DFT results

When WOF3 adsorbed on Si-terminated tetragonal WSi2(112) is calculated with rev-vdW-DF2 (remark: some starts fell apart, so it may be short-lived), the d_min(W_ads-W_surf) is 2.53 angstrom, the shortest W-Si distance (adsorbate W, surface Si) is 2.66 angstrom, the shortest F-Si distance (adsorbate F, surface Si) is 1.76 angstrom, the shortest O-Si distance (adsorbate O, surface Si) is 1.72 angstrom, the d_max(W-F) within the adsorbate is 2.24 angstrom and the intra-adsorbate W–O bond length is 1.87 angstrom.
We ran rev-vdW-DF2 on WBr2 adsorbed on W(110) and found that its d_min(W_ads-W_surf) is 2.53 angstrom, its shortest Br-W distance (adsorbate Br, surface W) is 2.74 angstrom and its intra-adsorbate W–Br bond length is 2.50 angstrom.